Calculated properties

formula	space group	system	functional	remark	result
SrLa2Te4	I-42d, tetragonal	(100) facet	r2SCAN	perhaps lowered by a distortion	surface energy 0.71 J/m²
BaBeO2	Cmce, orthorhombic	-	derived from diffusion Monte Carlo on cohesion (with LDA's fixed nodes) and from the RPA on formation and cohesion (on r2SCAN's orbitals)	-	shortfall of the RPA's cohesive energy 0.18 eV per atom